First-principles data

1. ZrZnAgCuSe4 in C2: GGA-PBEsol density ρ 5.586 g/cm^3, average nearest-neighbor distance ⟨d_NN⟩ 2.444 Å, average bond length from Cu to its 4 closest atoms 2.389 Å, average bond length from Ag to its 4 closest atoms 2.599 Å
2. NbZrS3Te in Cm: r2SCAN+D3(BJ) cell volume per atom 22.9 A^3/atom
3. Ru2Ag3LiO6 in C2/m: rMS-RPBEl density of electronic states g(E) within roughly 0.4 eV on either side of the Fermi level 0.256 states/eV per atom, spin polarisation of the electronic states near the Fermi level -84.54 %, highest spin magnetic moment among all atomic sites 1.485 μB
4. scheelite SrWO4 in I41/a, (101) surface, 14.8 Å film: r²SCAN computed E_g (direct) 5.036 eV
5. Ti2HgBr4 in C2/m, neutral Br vacancy (site 2 of 2), 28-atom cell: DFT-LDA total spin moment per cell 0.999 μB, highest spin magnetic moment among all atomic sites 0.201 μB
6. Hf2SSe3, sheet: HSE computed max. energy gap near E_F 1.468 eV, computed ε(lowest unoccupied) − ε(highest occupied) 1.468 eV
7. CaCuSb in P63/mmc: mBEEF (remark: doubtful: the average over energy may be far from the value at the Fermi level itself, and can even change the other way) density of electronic states g(E) within roughly 0.4 eV on either side of the Fermi level 0.164 states/eV per atom
8. Zn4Ca5Ge, thin film exposing the (110) face, about 10 Å thick, orientation given in the ordered crystal's axes, with lithium in place of the outermost calcium: HSE density of electronic states g(E) within roughly 0.2 eV on either side of the Fermi level 0.359 states/eV per atom
9. Ta2Rh2In in I4/mmm, (101) surface, 9.3 Å film: DFT-LDA (remark: doubtful: it includes the strain energy of another functional's geometry) E_surf 2.70 J m-2
10. Ti5Te4 in I4/m, Mn on the Ti site (MnTi) (12-fold site), Mn doping level: 10%: PBEsol+DMFT maximum long-time d-shell magnetic moment in the paramagnetic phase 2.867 μB, maximum equal-time d-shell moment 3.173 μB
11. BiInAg4 in F-43m, Cd on the In site (CdIn), 1 out of 4: optB88-vdW (remark: doubtful: it includes the strain energy of another functional's geometry) ΔE_sub 0.20 eV
12. nickel selenide, thin film exposing the (110) face, roughly 9 Å in thickness, outermost Se sites occupied by Te: r²SCAN computed energy gap 0.00 eV
13. AlIn3La2 in Fmmm, Zr on the La site (ZrLa) (14-fold site), 1 out of 12: GGA-PBEsol density of electronic states g(E) within roughly 0.4 eV on either side of the Fermi level 0.544 states/eV per atom
14. SnSi7 in P2/m: AM05 computed max. energy gap near E_F 0.230 eV, computed ε(lowest unoccupied) − ε(highest occupied) 0.230 eV
15. Ni6Pt2CoCu5 in Cm: r²SCAN density of electronic states g(E) within roughly 0.4 eV on either side of the Fermi level 0.902 states/eV per atom, spin polarisation of the electronic states near the Fermi level -60.25 %, highest spin magnetic moment among all atomic sites 2.046 μB
16. InPt3Rh, thin film exposing the (001) face, film thickness ca. 8 Å, Miller indices {110} in the underlying tetragonal lattice, Ga substitution at the outermost In positions: optPBE-vdW vacuum work function 5.38 eV
17. La3B2N4, thin film exposing the (100) face, roughly 7 angstroms thick: HISS (remark: doubtful: this k-mesh is coarse for a metal) vacuum work function 2.84 eV
18. AcHO2 in P21: r²SCAN electron band mass 0.40 m0
19. AcCN2F in P21/m, B on the C site (BC), 1 out of 6: SCAN+rVV10 (remark: doubtful: it includes the strain energy of another functional's geometry) ΔE_sub 0.92 eV
20. TaGaBa4O8 in Cmmm: HSE computed max. energy gap near E_F 4.850 eV, computed ε(lowest unoccupied) − ε(highest occupied) 4.850 eV
21. magnesium orthosilicate in Fddd, (010) slab, slab thickness = 4.7 Å: optB88-vdW ionization energy 7.48 eV
22. WTa10 in C2/m, (100) slab, slab thickness = 17.5 Å: HSE density of electronic states g(E) within roughly 0.2 eV on either side of the Fermi level 0.842 states/eV per atom
23. Pt3Zn2, (0001) film, about 11 Å thick ({111} on the underlying cubic axes), with Ni for the outermost Pt: GGA-PBEsol vacuum work function 4.72 eV
24. AgPtRu2 in R3m, (11-20) slab, slab thickness = 5.4 Å: r²SCAN E_surf 2.24 J m-2